Computed values

## NaCl-type hafnium(IV) carbide
RPA@r²SCAN results
E_f: -1.0 eV atom⁻¹
observed: formation enthalpy = -230.3 kJ/mol (B1, 298 K)

## monoclinic MgHgS2 (space group Cm)
HSE06 results
E_f: -0.8 eV atom⁻¹

## cubic TiCoBi (space group F-43m)
PBEsol results
E_f: -0.4 eV atom⁻¹

## monoclinic Y2NBr3 (space group C2/m)
HSE06 results
E_f: -2.1 eV atom⁻¹

## orthorhombic tritin tetranitride (Sn3N4) (space group Pnma)
r2SCAN results
E_f: 0.3 eV atom⁻¹

## monoclinic TiCr5 (space group C2/m)
SCAN results
remark: doubtful: it includes the strain energy of another functional's geometry
E_f: 0.0 eV atom⁻¹

## hexagonal LaCuGe (space group P-6m2)
mBEEF results
E_f: -0.7 eV atom⁻¹

## CaPdCu4 (space group F-43m)
HSE06 results
E_f: -0.2 eV atom⁻¹